First-principles data

The (110) surface of Sc4NiCu3 (space group P4/mmm) (4.5 Å film) was studied in GGA-PBEsol, where its work function equals 3.4 eV. Within GGA-PBEsol, TiPd5Cu2(100) (space group I4/mmm, tetragonal) (7.9 Å thin film) is found to have a work function of 4.8 eV. TiAlN(100) (space group I-4m2, tetragonal) (4.2 Å thin film) was studied in GGA-PBEsol, where its work function equals 3.4 eV. A (100) film of CaPdAuGa2 (about 8 Å thick (on the ordered crystal's own axes), with Cd for the outermost Au) was studied in vdW-DF3-opt1, where its work function equals 4.1 eV. RhCo3(311) (space group Pm-3m, cubic) (6.5 Å thin film) was studied in HSE, where its work function equals 4.4 eV. Ca4AuSnN2(010) (space group Amm2, orthorhombic) (3.5 Å thin film) was studied in HSE (remark: doubtful: the cells may differ in a second way, such as a distortion that only some of them made, so their differences needn't come from the stated change), where its work function equals 2.7 eV. Within GGA-PBEsol, Sc5Co(100) (space group C2/m, monoclinic) (10.1 Å thin film) is found to have a work function of 3.2 eV. Within HSE, the (11-20) surface of Zr3N2 (space group R3m) (8.0 Å film) is found to have a work function of 3.2 eV. The (110) surface of Ta5Ru3 (space group P4/mmm) (6.7 Å film) was studied in HISS, where its work function equals 4.7 eV. MnFePdNi(11-20) (space group P3m1, trigonal) (3.8 Å thin film) was studied in r²SCAN, where its work function equals 4.1 eV. A 2D form of Nb7S12 (space group C2/m, monoclinic) (number of layers: 2) was studied in LDA, where its work function equals 6.2 eV. The (100) surface of ZrNbSb (space group Pnma) (14.7 Å film) was studied in r²SCAN, where its work function equals 3.0 eV.